Computed values

| compound | case | theory | remark | ¹⁷O isotropic hyperfine coupling constant [MHz] | anisotropic part b of the ¹⁷O hyperfine interaction (A∥ = a_iso + 2b) [MHz] | eQV_zz/h at the ¹⁷O nucleus [MHz] | asymmetry of the EFG tensor | Voronoi spin population of the atom [electrons] | s-orbital spin population in the atom's PAW sphere [electrons] |
|---|---|---|---|---|---|---|---|---|---|
| ferroelectric orthorhombic hafnium oxide | native O interstitial complexed with a native O interstitial (O(i)–O(i)), charge +1, spin 1/2, about C1 symmetry, nucleus: O with 1 O at 1.43 Å and 3 Hf at 2.08 to 2.73 Å, part of the defect, 3.19 Å from the atom with the most spin | hybrid DFT (HSE06) | this charge is never the stable one; the electron may be partly the host's own | -4.10 | -5.55 | -17.3 | 0.21 | 0.028 | 0.001 |